Relaxed structures from a DFT study of these cases:
- H2 adsorbed on a full inhibitor layer of trimethoxy(propyl)silane (bound by Si(nPr)(OMe)3 + H* → SiC5H13O2* + CH4O; 1.8 per nm²) on TiN(111), with a full layer of O in the places of the next N, and H on one O in three
- the reaction C5H13O3Si* + H2 → C5H14O3Si + H* at a full inhibitor layer of trimethoxy(propyl)silane (bound by Si(nPr)(OMe)3 + H* → SiC5H13O2* + CH4O; 1.8 per nm²) on TiN(111), with a full layer of O in the places of the next N, and H on one O in three
- the reaction C5H13O2Si* + H2 → C5H14O2Si + H* at a full inhibitor layer of trimethoxy(propyl)silane (bound by Si(nPr)(OMe)3 + H* → SiC5H13O2* + CH4O; 1.8 per nm²) on TiN(111), with a full layer of O in the places of the next N, and H on one O in three

They can include metastable forms and reference structures, such as a clean host or a free molecule. Learned potentials proposed many of the starting structures, and made any amorphous part.

A slab (C15H43N63O48Si3Ti84), relaxed in r2SCAN+rVV10 with the first 84 atoms held:
256
Lattice="13.6884 0 0 -6.8442 11.8545 0 0 0 30" pbc="T T F"
O 4.563 0 6
O 1.629 0.565 6
O 12.385 1.129 6
O 9.452 1.694 6
O 6.518 2.258 6
O 3.585 2.823 6
O 0.652 3.387 6
O -2.281 3.952 6
O 8.474 4.516 6
O 5.541 5.081 6
O 2.607 5.645 6
O -0.326 6.21 6
O -3.259 6.774 6
O 7.496 7.339 6
O 4.563 7.903 6
O 1.63 8.467 6
O -1.304 9.032 6
O -4.237 9.597 6
O 6.518 10.161 6
O 3.585 10.726 6
O 0.652 11.29 6
Ti 9.126 0 6.95
Ti 6.192 0.565 6.95
Ti 3.259 1.129 6.95
Ti 0.326 1.694 6.95
Ti 11.081 2.258 6.95
Ti 8.148 2.823 6.95
Ti 5.215 3.387 6.95
Ti 2.281 3.952 6.95
Ti -0.652 4.516 6.95
Ti 10.103 5.081 6.95
Ti 7.17 5.645 6.95
Ti 4.237 6.21 6.95
Ti 1.304 6.774 6.95
Ti -1.63 7.339 6.95
Ti -4.563 7.903 6.95
Ti 6.192 8.467 6.95
Ti 3.259 9.032 6.95
Ti 0.326 9.597 6.95
Ti -2.607 10.161 6.95
Ti -5.541 10.726 6.95
Ti 5.215 11.29 6.95
N 0 0 8.169
N 10.755 0.565 8.169
N 7.822 1.129 8.169
N 4.889 1.694 8.169
N 1.956 2.258 8.169
N -0.978 2.823 8.169
N 9.777 3.387 8.169
N 6.844 3.952 8.169
N 3.911 4.516 8.169
N 0.978 5.081 8.169
N -1.956 5.645 8.169
N 8.8 6.21 8.169
N 5.866 6.774 8.169
N 2.933 7.339 8.169
N 0 7.903 8.169
N -2.933 8.467 8.169
N 7.822 9.032 8.169
N 4.889 9.597 8.169
N 1.956 10.161 8.169
N -0.978 10.726 8.169
N -3.911 11.29 8.169
Ti 4.563 0 9.389
Ti 1.629 0.565 9.389
Ti 12.385 1.129 9.389
Ti 9.452 1.694 9.389
Ti 6.518 2.258 9.389
Ti 3.585 2.823 9.389
Ti 0.652 3.387 9.389
Ti -2.281 3.952 9.389
Ti 8.474 4.516 9.389
Ti 5.541 5.081 9.389
Ti 2.607 5.645 9.389
Ti -0.326 6.21 9.389
Ti -3.259 6.774 9.389
Ti 7.496 7.339 9.389
Ti 4.563 7.903 9.389
Ti 1.63 8.467 9.389
Ti -1.304 9.032 9.389
Ti -4.237 9.597 9.389
Ti 6.518 10.161 9.389
Ti 3.585 10.726 9.389
Ti 0.652 11.29 9.389
N 6.2 0.565 10.61
N 3.266 1.125 10.615
N 0.321 1.697 10.614
N 11.082 2.254 10.613
N 8.147 2.822 10.616
N 5.216 3.392 10.612
N 2.284 3.945 10.612
N -0.648 4.518 10.608
N 10.108 5.078 10.615
N 7.173 5.649 10.611
N 4.241 6.208 10.614
N 1.309 6.778 10.618
N -1.626 7.338 10.613
N 9.123 7.896 10.612
N 6.194 8.47 10.611
N 3.268 9.03 10.615
N 0.327 9.597 10.607
N -2.605 10.158 10.607
N -5.54 10.729 10.618
N 5.215 11.29 10.613
N 2.282 11.848 10.61
Ti 0.001 0 11.835
Ti 10.744 0.572 11.841
Ti 7.842 1.123 11.836
Ti 4.907 1.69 11.83
Ti 1.957 2.238 11.823
Ti -0.988 2.837 11.841
Ti 9.777 3.386 11.832
Ti 6.856 3.956 11.838
Ti 0.993 5.081 11.824
Ti -1.947 5.64 11.846
Ti 5.875 6.786 11.848
Ti 2.941 7.338 11.833
Ti 0.006 7.907 11.832
Ti -2.938 8.47 11.839
Ti 7.835 9.026 11.822
Ti 1.954 10.141 11.838
Ti -0.97 10.73 11.836
Ti -3.904 11.28 11.849
Ti 3.905 4.521 11.858
Ti 8.805 6.199 11.855
Ti 4.906 9.592 11.86
N -3.262 6.767 13.049
N 4.554 0.002 13.063
N 1.63 0.575 13.065
N 12.398 1.115 13.067
N 9.457 1.699 13.073
N 6.513 2.254 13.061
N 3.59 2.829 13.063
N 0.657 3.385 13.068
N -2.271 3.941 13.064
N 8.477 4.528 13.069
N 5.538 5.067 13.058
N 2.615 5.639 13.064
N -0.329 6.199 13.06
N 7.494 7.346 13.078
N 4.551 7.896 13.076
N 1.636 8.462 13.07
N -1.284 9.012 13.06
N -4.233 9.609 13.055
N 6.514 10.153 13.068
N 3.604 10.725 13.057
N 0.657 11.306 13.063
Ti 11.122 2.213 14.242
Ti 8.117 2.854 14.183
Ti 10.163 5.07 14.208
Ti 1.297 6.721 14.179
Ti -4.523 7.94 14.187
Ti 0.345 9.659 14.245
Ti -2.548 10.118 14.228
Ti -5.579 10.757 14.186
Ti 2.327 11.809 14.24
Ti 6.123 0.531 14.266
Ti 3.279 1.205 14.255
Ti 0.333 1.692 14.317
Ti 5.214 3.395 14.328
Ti 2.266 3.956 14.302
Ti -0.648 4.511 14.314
Ti 7.1 5.622 14.253
Ti 4.28 6.18 14.255
Ti -1.71 7.319 14.27
Ti 6.136 8.438 14.266
Ti 3.27 9.086 14.257
Ti 5.211 11.291 14.334
O 10.757 0.559 15.274
O 4.906 1.699 15.265
O 1.957 2.252 15.268
O -0.969 2.822 15.256
O 6.854 3.938 15.261
O 3.91 4.503 15.253
O 0.978 5.081 15.261
O -1.945 5.643 15.278
O 8.811 6.211 15.328
O 5.881 6.773 15.29
O -0.017 7.9 15.332
O -2.938 8.476 15.26
O 4.904 9.599 15.269
O 1.952 10.147 15.258
O -0.97 10.716 15.258
O -3.886 11.288 15.335
O -6.835 11.852 15.275
O 7.826 1.122 15.352
O 9.754 3.381 15.507
O 2.897 7.344 15.519
O 7.858 9.044 15.5
H 8.032 1.285 16.3
H 8.848 6.337 16.298
H 0.229 7.743 16.28
H -3.994 11.056 16.285
Si 9.683 3.44 17.163
Si 2.826 7.363 17.181
Si 8.054 9.03 17.151
H -1.719 4.195 17.28
H 2.274 4.472 17.321
H 4.578 5.697 17.293
H 3.44 10.705 17.349
H 12.119 1.626 17.446
H 0.748 0.088 17.493
H 6.98 5.613 17.473
H -2.83 6.975 17.509
O 1.194 7.318 17.504
O 8.939 7.715 17.544
O 8.872 2.053 17.574
H 4.367 3.203 17.633
H 5.8 8.248 17.635
O -4.745 10.351 17.609
O 8.827 4.717 17.709
H 6.91 3.885 17.822
H 1.85 10.08 17.815
H 0.419 2.977 17.925
O 3.418 8.705 17.859
C 11.349 3.592 17.952
C 7.445 4.808 18.047
C 3.738 5.944 17.95
H 5.952 9.942 17.953
C 2.921 10.022 18.025
C -3.449 7.63 18.125
C 6.472 8.985 18.078
C 2.896 4.683 18.194
H -2.981 8.614 18.176
C -5.338 11.539 18.165
H 2.302 0.419 18.285
C 12.092 2.299 18.309
C 3.756 3.465 18.501
H 3.136 2.599 18.746
C -0.176 2.609 18.765
C 0.677 7.296 18.831
C 8.566 1.749 18.934
H 11.215 4.197 18.857
H 4.18 6.292 18.892
H 7.485 1.637 19.041
H 2.202 4.862 19.023
H 0.15 6.354 18.995
H -0.019 8.128 18.955
H 11.55 1.769 19.101
H 7.364 5.039 19.113
H -3.543 7.205 19.127
H 3.11 10.318 19.061
H -5.777 11.319 19.14
H 9.058 0.816 19.211
H 0.324 1.733 19.18
H 4.422 3.654 19.349
H -0.177 3.382 19.54
H 8.903 2.542 19.608
H 1.476 7.395 19.571
C 6.712 8.671 19.564
H 6.984 7.615 19.657
H 7.578 9.228 19.944
H 4.623 8.443 20.083
C 5.504 8.979 20.44
H 5.271 10.047 20.409
H 5.684 8.704 21.481

A slab (C15H43N63O48Si3Ti84), relaxed in r2SCAN+rVV10 with the first 84 atoms held:
256
Lattice="13.6884 0 0 -6.8442 11.8545 0 0 0 30" pbc="T T F"
O 4.563 0 6
O 1.629 0.565 6
O 12.385 1.129 6
O 9.452 1.694 6
O 6.518 2.258 6
O 3.585 2.823 6
O 0.652 3.387 6
O -2.281 3.952 6
O 8.474 4.516 6
O 5.541 5.081 6
O 2.607 5.645 6
O -0.326 6.21 6
O -3.259 6.774 6
O 7.496 7.339 6
O 4.563 7.903 6
O 1.63 8.467 6
O -1.304 9.032 6
O -4.237 9.597 6
O 6.518 10.161 6
O 3.585 10.726 6
O 0.652 11.29 6
Ti 9.126 0 6.95
Ti 6.192 0.565 6.95
Ti 3.259 1.129 6.95
Ti 0.326 1.694 6.95
Ti 11.081 2.258 6.95
Ti 8.148 2.823 6.95
Ti 5.215 3.387 6.95
Ti 2.281 3.952 6.95
Ti -0.652 4.516 6.95
Ti 10.103 5.081 6.95
Ti 7.17 5.645 6.95
Ti 4.237 6.21 6.95
Ti 1.304 6.774 6.95
Ti -1.63 7.339 6.95
Ti -4.563 7.903 6.95
Ti 6.192 8.467 6.95
Ti 3.259 9.032 6.95
Ti 0.326 9.597 6.95
Ti -2.607 10.161 6.95
Ti -5.541 10.726 6.95
Ti 5.215 11.29 6.95
N 0 0 8.169
N 10.755 0.565 8.169
N 7.822 1.129 8.169
N 4.889 1.694 8.169
N 1.956 2.258 8.169
N -0.978 2.823 8.169
N 9.777 3.387 8.169
N 6.844 3.952 8.169
N 3.911 4.516 8.169
N 0.978 5.081 8.169
N -1.956 5.645 8.169
N 8.8 6.21 8.169
N 5.866 6.774 8.169
N 2.933 7.339 8.169
N 0 7.903 8.169
N -2.933 8.467 8.169
N 7.822 9.032 8.169
N 4.889 9.597 8.169
N 1.956 10.161 8.169
N -0.978 10.726 8.169
N -3.911 11.29 8.169
Ti 4.563 0 9.389
Ti 1.629 0.565 9.389
Ti 12.385 1.129 9.389
Ti 9.452 1.694 9.389
Ti 6.518 2.258 9.389
Ti 3.585 2.823 9.389
Ti 0.652 3.387 9.389
Ti -2.281 3.952 9.389
Ti 8.474 4.516 9.389
Ti 5.541 5.081 9.389
Ti 2.607 5.645 9.389
Ti -0.326 6.21 9.389
Ti -3.259 6.774 9.389
Ti 7.496 7.339 9.389
Ti 4.563 7.903 9.389
Ti 1.63 8.467 9.389
Ti -1.304 9.032 9.389
Ti -4.237 9.597 9.389
Ti 6.518 10.161 9.389
Ti 3.585 10.726 9.389
Ti 0.652 11.29 9.389
N 6.2 0.565 10.61
N 3.266 1.125 10.615
N 0.321 1.697 10.614
N 11.083 2.254 10.614
N 8.148 2.822 10.616
N 5.216 3.392 10.612
N 2.284 3.945 10.612
N -0.648 4.518 10.609
N 10.108 5.078 10.616
N 7.173 5.649 10.611
N 4.241 6.208 10.614
N 1.309 6.778 10.618
N -1.627 7.338 10.613
N 9.123 7.896 10.612
N 6.194 8.47 10.611
N 3.268 9.03 10.615
N 0.327 9.596 10.608
N -2.605 10.158 10.607
N -5.54 10.728 10.618
N 5.214 11.289 10.614
N 2.283 11.848 10.61
Ti 0.001 0.001 11.835
Ti 10.745 0.572 11.841
Ti 7.842 1.122 11.837
Ti 4.907 1.69 11.83
Ti 1.956 2.238 11.824
Ti -0.987 2.837 11.843
Ti 9.779 3.386 11.834
Ti 6.858 3.955 11.837
Ti 0.993 5.081 11.825
Ti -1.946 5.64 11.847
Ti 5.876 6.786 11.848
Ti 2.941 7.338 11.834
Ti 0.006 7.906 11.833
Ti -2.939 8.47 11.839
Ti 7.835 9.026 11.822
Ti 1.955 10.141 11.837
Ti -0.971 10.731 11.835
Ti -3.903 11.279 11.849
Ti 3.905 4.521 11.858
Ti 8.804 6.199 11.857
Ti 4.905 9.592 11.861
N 4.553 0.002 13.063
N 1.63 0.575 13.065
N 12.398 1.114 13.068
N 9.457 1.698 13.074
N 6.513 2.255 13.06
N 3.59 2.828 13.062
N 0.658 3.385 13.069
N -2.271 3.941 13.065
N 8.477 4.528 13.07
N 5.538 5.067 13.057
N 2.615 5.639 13.063
N -0.33 6.2 13.061
N -3.262 6.767 13.051
N 7.494 7.346 13.078
N 4.551 7.895 13.077
N 1.637 8.461 13.07
N -1.285 9.012 13.059
N -4.234 9.609 13.055
N 6.514 10.153 13.068
N 3.604 10.723 13.059
N 0.658 11.307 13.061
Ti 11.122 2.213 14.241
Ti 8.117 2.853 14.183
Ti 10.165 5.07 14.21
Ti 1.299 6.72 14.179
Ti -4.524 7.94 14.188
Ti 0.344 9.662 14.24
Ti -2.548 10.118 14.228
Ti -5.579 10.757 14.186
Ti 2.327 11.807 14.24
Ti 6.124 0.532 14.264
Ti 3.279 1.206 14.257
Ti 0.332 1.693 14.318
Ti 5.214 3.395 14.325
Ti 2.266 3.956 14.297
Ti -0.647 4.512 14.308
Ti 7.099 5.619 14.253
Ti 4.278 6.181 14.256
Ti -1.71 7.319 14.272
Ti 6.136 8.436 14.264
Ti 3.27 9.082 14.264
Ti 5.21 11.291 14.336
O 3.912 4.503 15.25
O 10.758 0.559 15.274
O 4.907 1.699 15.264
O 1.957 2.251 15.269
O -0.968 2.822 15.257
O 6.854 3.938 15.262
O 0.98 5.083 15.273
O -1.943 5.645 15.283
O 8.81 6.21 15.329
O 5.882 6.771 15.29
O -0.014 7.911 15.328
O -2.939 8.476 15.262
O 4.905 9.598 15.267
O 1.951 10.145 15.256
O -0.97 10.717 15.255
O -3.887 11.287 15.335
O -6.834 11.851 15.275
O 7.826 1.121 15.351
O 9.758 3.378 15.506
O 2.893 7.322 15.516
O 7.854 9.044 15.496
H 8.032 1.284 16.299
H 8.835 6.339 16.298
H 0.252 7.804 16.277
H -3.994 11.052 16.285
Si 8.033 9.033 17.15
Si 9.696 3.429 17.163
Si 2.774 7.307 17.187
H -1.7 4.145 17.251
H 2.434 4.285 17.301
H 4.604 5.767 17.306
H 3.351 10.683 17.39
H 0.786 0.115 17.486
H 12.116 1.583 17.461
H 4.673 3.277 17.533
H 6.996 5.583 17.47
H -2.88 6.955 17.476
O 1.15 7.327 17.532
O 8.874 2.048 17.57
O 8.898 7.707 17.551
H 5.759 8.291 17.613
O -4.75 10.343 17.609
O 8.856 4.713 17.715
H 0.345 5.417 17.701
O 3.381 8.667 17.805
H 0.444 2.887 17.919
C 11.368 3.564 17.941
H 6.953 3.865 17.867
H 1.782 10.003 17.861
H 5.943 9.978 17.947
C 3.728 5.909 17.95
C 2.858 9.962 18.045
C 7.476 4.801 18.061
C -3.483 7.604 18.114
C 6.445 9.01 18.066
C 3.045 4.549 18.167
C 0.363 6.365 18.239
H -3.007 8.583 18.178
C -5.33 11.533 18.172
H 2.323 0.391 18.333
C 12.097 2.268 18.314
H -0.652 6.759 18.304
C 4.049 3.433 18.415
H 3.542 2.489 18.63
C -0.166 2.566 18.768
H 11.251 4.188 18.837
C 8.586 1.719 18.928
H 4.12 6.283 18.904
H 7.514 1.537 19.03
H 2.361 4.615 19.018
H 11.551 1.756 19.114
H 7.401 5.058 19.121
H -3.568 7.16 19.108
H 3.058 10.217 19.089
H -5.805 11.305 19.128
H 9.135 0.817 19.204
H 0.312 1.695 19.22
H 0.754 6.22 19.248
H 4.698 3.669 19.264
H -0.157 3.367 19.514
H 8.869 2.529 19.606
H 6.935 7.62 19.635
C 6.668 8.678 19.551
H 7.533 9.227 19.946
H 4.574 8.447 20.049
C 5.452 8.979 20.417
H 5.22 10.047 20.393
H 5.623 8.696 21.459

A slab (C10H31N63O46Si2Ti84), relaxed in r2SCAN+rVV10 with the first 84 atoms held:
236
Lattice="13.6884 0 0 -6.8442 11.8545 0 0 0 30" pbc="T T F"
O 4.563 0 6
O 1.629 0.565 6
O 12.385 1.129 6
O 9.452 1.694 6
O 6.518 2.258 6
O 3.585 2.823 6
O 0.652 3.387 6
O -2.281 3.952 6
O 8.474 4.516 6
O 5.541 5.081 6
O 2.607 5.645 6
O -0.326 6.21 6
O -3.259 6.774 6
O 7.496 7.339 6
O 4.563 7.903 6
O 1.63 8.467 6
O -1.304 9.032 6
O -4.237 9.597 6
O 6.518 10.161 6
O 3.585 10.726 6
O 0.652 11.29 6
Ti 9.126 0 6.95
Ti 6.192 0.565 6.95
Ti 3.259 1.129 6.95
Ti 0.326 1.694 6.95
Ti 11.081 2.258 6.95
Ti 8.148 2.823 6.95
Ti 5.215 3.387 6.95
Ti 2.281 3.952 6.95
Ti -0.652 4.516 6.95
Ti 10.103 5.081 6.95
Ti 7.17 5.645 6.95
Ti 4.237 6.21 6.95
Ti 1.304 6.774 6.95
Ti -1.63 7.339 6.95
Ti -4.563 7.903 6.95
Ti 6.192 8.467 6.95
Ti 3.259 9.032 6.95
Ti 0.326 9.597 6.95
Ti -2.607 10.161 6.95
Ti -5.541 10.726 6.95
Ti 5.215 11.29 6.95
N 0 0 8.169
N 10.755 0.565 8.169
N 7.822 1.129 8.169
N 4.889 1.694 8.169
N 1.956 2.258 8.169
N -0.978 2.823 8.169
N 9.777 3.387 8.169
N 6.844 3.952 8.169
N 3.911 4.516 8.169
N 0.978 5.081 8.169
N -1.956 5.645 8.169
N 8.8 6.21 8.169
N 5.866 6.774 8.169
N 2.933 7.339 8.169
N 0 7.903 8.169
N -2.933 8.467 8.169
N 7.822 9.032 8.169
N 4.889 9.597 8.169
N 1.956 10.161 8.169
N -0.978 10.726 8.169
N -3.911 11.29 8.169
Ti 4.563 0 9.389
Ti 1.629 0.565 9.389
Ti 12.385 1.129 9.389
Ti 9.452 1.694 9.389
Ti 6.518 2.258 9.389
Ti 3.585 2.823 9.389
Ti 0.652 3.387 9.389
Ti -2.281 3.952 9.389
Ti 8.474 4.516 9.389
Ti 5.541 5.081 9.389
Ti 2.607 5.645 9.389
Ti -0.326 6.21 9.389
Ti -3.259 6.774 9.389
Ti 7.496 7.339 9.389
Ti 4.563 7.903 9.389
Ti 1.63 8.467 9.389
Ti -1.304 9.032 9.389
Ti -4.237 9.597 9.389
Ti 6.518 10.161 9.389
Ti 3.585 10.726 9.389
Ti 0.652 11.29 9.389
N 6.2 0.565 10.609
N 3.267 1.125 10.614
N 0.322 1.697 10.613
N 11.082 2.255 10.614
N 8.147 2.822 10.617
N 5.216 3.392 10.614
N 2.285 3.945 10.613
N -0.648 4.518 10.609
N 10.108 5.077 10.616
N 7.173 5.648 10.614
N 4.242 6.208 10.614
N 1.309 6.777 10.618
N -1.625 7.339 10.611
N 9.122 7.896 10.612
N 6.193 8.469 10.611
N 3.268 9.03 10.615
N 0.327 9.597 10.606
N -2.606 10.156 10.607
N -5.539 10.728 10.618
N 5.214 11.289 10.612
N 2.282 11.849 10.611
Ti 13.685 0.003 11.838
Ti 10.742 0.572 11.843
Ti 7.841 1.124 11.835
Ti 4.909 1.691 11.832
Ti 1.957 2.237 11.823
Ti -0.984 2.834 11.837
Ti 9.774 3.383 11.839
Ti 6.856 3.956 11.842
Ti 0.993 5.081 11.825
Ti -1.946 5.644 11.842
Ti 5.877 6.786 11.85
Ti 2.942 7.338 11.833
Ti 0.008 7.909 11.831
Ti -2.94 8.465 11.843
Ti 7.832 9.027 11.821
Ti 1.952 10.14 11.838
Ti -0.972 10.731 11.833
Ti -3.901 11.281 11.845
Ti 3.905 4.522 11.86
Ti 8.805 6.198 11.857
Ti 4.905 9.591 11.86
N -3.258 6.773 13.043
N 1.631 0.573 13.064
N 12.404 1.111 13.065
N 9.452 1.698 13.08
N 6.512 2.257 13.064
N 3.59 2.83 13.062
N 0.656 3.385 13.07
N -2.27 3.945 13.067
N 8.474 4.528 13.079
N 5.54 5.067 13.064
N 2.615 5.639 13.064
N -0.328 6.197 13.062
N 7.493 7.343 13.081
N 4.551 7.896 13.077
N 1.636 8.462 13.069
N -1.284 9.015 13.058
N -4.233 9.61 13.054
N 6.515 10.15 13.068
N 3.603 10.724 13.057
N 0.66 11.305 13.061
N -2.298 11.853 13.058
Ti 6.117 0.529 14.238
Ti 11.135 2.198 14.233
Ti 8.108 2.86 14.197
Ti 10.17 5.094 14.204
Ti 1.299 6.723 14.176
Ti -4.522 7.933 14.18
Ti 0.343 9.661 14.245
Ti -2.546 10.118 14.23
Ti -5.578 10.756 14.186
Ti 2.337 11.807 14.241
Ti 3.279 1.206 14.256
Ti 0.333 1.691 14.318
Ti 5.211 3.392 14.333
Ti 2.267 3.955 14.3
Ti -0.65 4.509 14.334
Ti 7.099 5.618 14.273
Ti 4.279 6.18 14.255
Ti -1.706 7.323 14.267
Ti 6.132 8.438 14.266
Ti 3.267 9.085 14.259
Ti 5.22 11.287 14.33
O 10.758 0.555 15.273
O 4.908 1.693 15.263
O 1.959 2.25 15.265
O -0.972 2.822 15.26
O 6.851 3.941 15.277
O 3.907 4.503 15.253
O 0.979 5.084 15.258
O -1.94 5.647 15.281
O 5.878 6.777 15.29
O -0.014 7.902 15.332
O -2.939 8.476 15.259
O 4.902 9.597 15.269
O 1.95 10.148 15.259
O -0.968 10.72 15.258
O -3.887 11.288 15.337
O -6.83 11.847 15.274
O 7.816 1.122 15.385
O 9.792 3.38 15.391
O 8.814 6.204 15.36
O 2.896 7.341 15.519
O 7.856 9.04 15.5
H 7.748 1.102 16.345
H 8.841 6.496 16.298
H 0.233 7.744 16.279
H -4.004 11.075 16.29
H 9.847 3.41 16.35
Si 8.04 9.03 17.149
Si 2.826 7.345 17.183
H 2.255 4.442 17.32
H 4.571 5.667 17.311
H 3.47 10.668 17.339
H 0.72 0.109 17.529
H -2.78 7.051 17.511
O 1.193 7.327 17.507
O 8.962 7.72 17.525
H 5.816 8.18 17.636
O -4.784 10.36 17.619
H 4.365 3.193 17.659
H 1.874 10.059 17.806
O 3.432 8.677 17.869
C 3.719 5.918 17.952
H 5.923 9.875 17.971
C 2.943 9.998 18.022
C -3.423 7.692 18.116
H -2.991 8.692 18.149
C 6.468 8.932 18.084
C 2.872 4.659 18.194
C -5.381 11.536 18.203
H 2.265 0.402 18.357
C 3.735 3.447 18.514
H 3.119 2.575 18.745
C 0.693 7.365 18.841
H 4.15 6.267 18.899
H 0.02 8.219 18.945
H 2.175 4.846 19.018
H 0.147 6.443 19.045
H -3.508 7.29 19.127
H 3.128 10.306 19.054
H -5.836 11.29 19.163
H 4.384 3.639 19.373
H 1.504 7.471 19.567
H 7.016 7.558 19.649
C 6.723 8.609 19.566
H 7.577 9.182 19.948
H 4.642 8.329 20.096
H 5.254 9.943 20.431
C 5.513 8.881 20.451
H 5.706 8.602 21.489

A molecule (C5H14O2Si), relaxed in r2SCAN+rVV10:
22
C5H14O2Si
Si -0.598 0.004 -0.314
C 3.583 0.54 -0.092
C 2.227 -0.154 -0.059
C 1.065 0.808 -0.329
H 3.761 1.002 -1.065
H 3.632 1.33 0.661
H 4.397 -0.159 0.103
H 2.215 -0.962 -0.798
H 2.08 -0.632 0.914
H 1.058 1.609 0.42
H 1.201 1.305 -1.296
C -1.777 -1.677 1.443
O -0.781 -0.715 1.148
H -1.401 -2.34 2.223
H -2.686 -1.191 1.809
H -2.029 -2.281 0.565
C -3.086 0.898 -0.803
O -1.709 1.17 -0.611
H -3.524 1.713 -1.38
H -3.242 -0.038 -1.352
H -3.606 0.833 0.157
H -0.779 -1.064 -1.342
